When Ir5Ba6Te16 in C2/m, #12 is calculated with r2SCAN meta-GGA, the magnetization M is 0.00 Bohr magnetons per atom.
We ran r²SCAN+U on Mn4HgY2Te4O24 in P2_1/m, #11 and found that its magnetization M is 0.00 Bohr magnetons per atom.
We ran r²SCAN+rVV10 on SnAl3CdAs5 in C222, #21 and found that its magnetization M is 0.00 Bohr magnetons per atom.
We ran r2SCAN meta-GGA on AlAgMg in Cmcm, #63 and found that its magnetization M is 0.00 Bohr magnetons per atom.